Calculated properties

crystal & system & theory & ⟨r(In–O$_{OH}$)⟩ [Å] & d$_{avg}$(In–OH₂) [Å] & average number of H-bonds donated to outer-shell waters & average number of solute–outer water hydrogen bonds with the solute as acceptor \\
\hline
aqueous [In(OH)4(H2O)]⁻ & trigonal bipyramidal, singlet & B3LYP-D4/C-PCM with 12 explicit outer waters & 2.109 & 2.388 & 5 & 7.5 \\